Simulation summary

fergusonite YNbO$_4$ (C2/c); PBEsol; energy of formation -3.30 eV/atom